DFT results

rev-vdW-DF2 predicts that H$_{2}$O$_{2}$ on Mo(110) bearing a (2×1) half layer of O at threefold sites (coverage 0.89 per nm², reacted: split into 2 × OH (on Mo), 1 O-O bond opened) (remark: not checked against measurements; other products may be lower) has a ΔE$_{ads}$, reactive, from the gas phase (exothermic < 0) of -5.90 eV.

RPBE-D3//r2SCAN+rVV10 gives AlMe2Cl/Ge(100)-(2×1):Cl with one Cl on each dimer atom (coverage 0.78 per nm², reacted: split into AlCH3Cl2 (with Cl from the surface, on Cl) and CH3 (on Ge), 1 Al-C bond opened) (remark: not checked against measurements; counts from the monomer, though the vapour can be largely dimers; other products may be lower) a ΔE$_{ads}$, reactive, from the gas phase (exothermic < 0) of -1.18 eV.

HSE06-D3//r2SCAN+rVV10 predicts that Cl$_{2}$ on Si(100)(2×1) with a single OH and a single H on each dimer, the OH groups aligned on one side of the row (coverage 0.85 per nm², reacted: split into 2 × Cl (on Si), 1 Cl-Cl bond opened) (remark: not checked against measurements; other products may be lower) has a ΔE$_{ads}$, reactive, from the gas phase (exothermic < 0) of -3.76 eV.

RPBE-D3//r2SCAN+rVV10 predicts that MeCHO adsorbed on Si0.5Ge0.5(100)-(2×1), with one H on each dimer atom (coverage 0.82 per nm², reacted: C2H5O (with H from the surface, on Si)) (remark: not checked against measurements; one random arrangement of the alloy; other products may be lower) has a ΔE$_{ads}$, reactive, from the gas phase (exothermic < 0) of -1.52 eV.

rev-vdW-DF2 predicts that WCl$_{6}$ adsorbed on the clean NiAl(110) surface (coverage 1.08 per nm², reacted: split into WCl4 (on Al and Ni) and 2 × Cl (on Al and Ni), 2 W-Cl bonds opened) (remark: the same calculation in r2SCAN+rVV10 missed its lab check; other products may be lower) has a ΔE$_{ads}$, reactive, from the gas phase (exothermic < 0) of -3.36 eV.

HSE06-D3//r2SCAN+rVV10 predicts that CF2 adsorbed on hydroxylated monoclinic HfO2(001), with 7.6 bridging OH per nm² (coverage 0.95 per nm², reacted: split into CF (on Hf and O) and F (on Hf), 1 C-F bond opened) (remark: not checked against measurements; other products may be lower) has a ΔE$_{ads}$, reactive, from the gas phase (exothermic < 0) of -2.83 eV.

rev-vdW-DF2 gives SOCl2 adsorbed on bare Rh(111) (coverage 1.01 per nm², reacted: split into SO (on Rh) and 2 × Cl (on Rh), 2 S-Cl bonds opened) (remark: the same calculation in r2SCAN+rVV10 missed its lab check; other products may be lower) a ΔE$_{ads}$, reactive, from the gas phase (exothermic < 0) of -5.48 eV.

ωB97M-V//r2SCAN+rVV10 gives the enol tautomer of acetylacetone on pristine MgO(100) (coverage 0.71 per nm², reacted: split into C5H7O2 (on Mg) and H (on O), 1 O-H bond opened) (remark: other products may be lower) a ΔE$_{ads}$, reactive, from the gas phase (exothermic < 0) of -1.49 eV.

r2SCAN+rVV10 gives B$_{2}$H$_{6}$ on fluorinated wurtzite ZnO(10$\bar{1}$0), surface F density 11.9 × 10¹⁴ cm⁻² (coverage 0.75 per nm², reacted: 1 of its B on 1 O, 1 of its H on 1 Zn, rearranged, and in the adsorbate 1 B-H bond opened, and in the surface 1 Zn-O bond opened and 1 Zn-O bond formed) (remark: not checked against measurements; the surface is metastable, as it has a lower form; other products may be lower) a ΔE$_{ads}$, reactive, from the gas phase (exothermic < 0) of -0.54 eV.

r2SCAN+rVV10 gives TaCl5 adsorbed on bare W(110) (coverage 0.88 per nm², reacted: split into TaCl4 (on W) and Cl (on W), 1 Ta-Cl bond opened) (remark: this method missed its lab check; other products may be lower) a ΔE$_{ads}$, reactive, from the gas phase (exothermic < 0) of -5.52 eV.

ωB97M-V//r2SCAN+rVV10 predicts that AlMe2Cl adsorbed on bare β-Si3N4(0001) (coverage 0.67 per nm², reacted: split into Al (on N), 2 × CH3 (on Si) and Cl (on Si), 2 Al-C and 1 Al-Cl bonds opened) (remark: not checked against measurements; counts from the monomer, though the vapour can be largely dimers; the surface is metastable, as it has a lower form; other products may be lower) has a ΔE$_{ads}$, reactive, from the gas phase (exothermic < 0) of -7.41 eV.

ωB97M-V//r2SCAN+rVV10 gives MoO$_{2}$Cl$_{2}$/β-Ga$_{2}$O$_{3}$(010) (clean surface) (coverage 0.73 per nm², reacted: split into MoO2Cl (on Ga and O) and Cl (on Ga), 1 Mo-Cl bond opened) (remark: not checked against measurements; the surface is metastable, as it has a lower form; other products may be lower) a ΔE$_{ads}$, reactive, from the gas phase (exothermic < 0) of -4.24 eV.